According to r²SCAN, Zn₂BeP₂ in P4₂/nmc has a shear modulus of 46 GPa and a Young's modulus of 116 GPa.